crystal  symmetry  method  result
Ir₂Al₈Si  C2/m  r2SCAN meta-GGA  elastic constant (C44) 83.2 GPa; elastic constant (C55) 87.7 GPa; elastic constant (C66) 86.0 GPa; elastic constant (C15) 2.0 GPa; elastic constant (C25) -11.9 GPa; elastic constant (C35) 0.0 GPa
LiNdBe₂H₈  P3̄  r²SCAN shifted to the HSE06 gap  refractive index at 589 nm (across c) 2.06; refractive index at 589 nm (along c) 2.02
Ba₂InTaS₆  P2₁/c  HSE06 hybrid DFT  computed band gap 1.65 eV
AgRu(SO₄)₂  C2/m  r²SCAN shifted to the HSE06 gap  refractive index at long wavelengths 1.87; electronic permittivity 3.51; refractive index at 589 nm 1.94; birefringence at long wavelengths 0.112; birefringence at 589 nm 0.170; onset of direct absorption at 1 per μm 2.76 eV
YbPd₅Al₂  I4/mmm  r2SCAN meta-GGA  electrons per atom (filled shells, Yb 5d) 2.0; band centre from the Fermi level (filled shells, Yb 5d) -2.92 eV; electrons per atom (filled shells, Yb 4f) 13.5; band centre from the Fermi level (filled shells, Yb 4f) -1.06 eV; electrons per atom (filled shells, Pd 4d) 9.3; band centre from the Fermi level (filled shells, Pd 4d) -3.32 eV
MgRuIrSb  F4̄3m  r2SCAN meta-GGA  states at the Fermi level per eV per atom of its element (Ru 4d) 0.54; states at the Fermi level per eV per atom of its element (Ir 5d) 0.31; states at the Fermi level per eV per atom of its element (Sb 5s) 0.11; states at the Fermi level per eV per atom of its element (Sb 5p) 0.068
TiNi₂Si₃  I4/mmm  r2SCAN meta-GGA  states at the Fermi level per eV per atom of its element (Ti 3d) 0.92; states at the Fermi level per eV per atom of its element (Ni 3d) 0.43; states at the Fermi level per eV per atom of its element (Si 3p) 0.15
Cs2AtBr7  I4/mmm  r²SCAN shifted to the HSE06 gap with spin–orbit coupling  computed onset above band gap 0.11 eV; onset of direct absorption at 10 per μm 2.20 eV; direct absorption at 589 nm 4.4 per μm; efficiency of an ideal solar cell 0.5 μm thick by direct absorption 20.0 %
ScZrAuIn  P4mm  r2SCAN meta-GGA  field gradient Vzz (Sc) -0.25 ×10²¹ V/m²; field gradient's asymmetry (Sc) 0.00; quadrupole coupling size (Sc) 1.33 MHz; highest NQR line (Sc) 0.284 MHz; field gradient Vzz (Zr) 4.09 ×10²¹ V/m²; field gradient's asymmetry (Zr) 0.00
SrZnIn₂  Cmcm  r2SCAN meta-GGA  elastic constant (C11) 59.6 GPa; elastic constant (C12) 36.1 GPa; elastic constant (C13) 21.1 GPa; elastic constant (C22) 91.3 GPa; elastic constant (C23) 26.7 GPa; elastic constant (C33) 89.9 GPa
C₁₁H₁₄CuN₄O₇  P1̄  r²SCAN+rVV10 shifted to the HSE06 gap  onset of direct absorption at 1 per μm 3.90 eV; computed onset above band gap 0.22 eV; onset of direct absorption at 10 per μm 4.78 eV; direct absorption at 589 nm 0.00 per μm; efficiency of an ideal solar cell 0.5 μm thick by direct absorption 0.1 %
Er2YbSe4  Pnma  r²SCAN+rVV10  states at the Fermi level 0.36 per eV per atom